First-principles data

B bound to the Mo vacancy in orthorhombic Mo2C [Pbcn] was studied in PBEsol on rescaled r²SCAN geometries (remark: not checked against measurements), where its base-10 logarithm of the number of vacancies per host atom needed to bind half of the boron atoms at 100 °C equals -13.6, its base-10 logarithm of the number of vacancies per host atom needed to bind half of the boron atoms at 400 °C equals -7.9 and its base-10 logarithm of the number of vacancies per host atom needed to bind half of the boron atoms at 800 °C equals -5.2.